Calculated properties

Calculations on PbBi$_2$HfO$_6$ (space group R3) with r2SCAN yield a harmonic average of the effective mass of holes over crystal directions of 0.944 m_e.

With EAM (force field), we obtain for NiAg$_6$Al (space group P4/mmm) a Voigt–Reuss–Hill shear modulus of 35.56 GPa, an E$_{VRH}$ of 96.12 GPa, a C$_{11}$ of 134.5 GPa, a C$_{12}$ of 95.14 GPa, a C$_{13}$ of 93.90 GPa and a C$_{33}$ of 135.8 GPa.

Calculations on Ga$_3$AlSe$_3$S (space group P3m1) ((0001) in-plane biaxial strain of -1.5%) with HSE06+D3 yield a lattice constant a of 3.653 Å, a lattice constant c of 32.88 Å, a crystal density of 4.414 g/cm^3, a ⟨d$_{NN}$⟩ of 2.405 Å, a distance from gallium to the closest atom in its first coordination shell of 2.348 Å and a maximum first-shell bond length around gallium of 2.503 Å.

Calculations on BaHgP (space group P6$_3$/mmc) with sX-LDA yield a calculated energy gap of 0.00 eV.

Calculations on Zr$_3$Si$_5$C$_8$ (space group P3m1) (keeping the Ti$_3$Si$_5$C$_8$ lattice) with HSE06 yield a calculated energy gap of 0.71 eV.

With PBEsol, we obtain for MnFe$_3$ (space group Pmma) (under uniaxial strain of +4.5% in the [100] direction, other dimensions fixed) a net magnetization of 1.86 μB/atom.

With PET-OMAD-S+D3(BJ) (machine-learned potential), we obtain for C12H16ZnN2S8 (space group C2/m) (remark: without LO-TO splitting) a highest Γ-point phonon frequency of 3094 1/cm.

Calculations on TlI-type SnS ((010) in-plane biaxial strain of +2%) with r2SCAN yield a maximum first-shell bond length around tin of 2.960 Å and a strain component in the direction normal to (010) of -0.787 %.

With rVV10, we obtain for C$_4$H$_{24}$Cl$_2$N$_8$NiO$_8$Se$_4$ (space group P-1) (remark: doubtful) a CBM effective mass of 2.29 m_e.

Calculations on Li$_{10}$SnP$_2$S$_{12}$ (space group P4$_2$mc) with PBEsol yield a CBM effective mass of 0.43 m_e.

With rSCAN, we obtain for AlPGeS (space group P3m1) (keeping the AlPSiS lattice) a harmonic average of the effective mass of holes over crystal directions of 0.502 m_e.

With r2SCAN+rVV10, we obtain for CoCu$_3$ (space group Pm-3m) a DOS near E$_F$ (about ±0.2 eV) of 0.423 states/eV per atom, an average band velocity magnitude at E$_F$ of 5.159 10⁵ m/s, a degree of spin polarisation around E$_F$ of -40.85 % and a largest single-site spin moment (m$_{max}$) of 1.786 μ_B.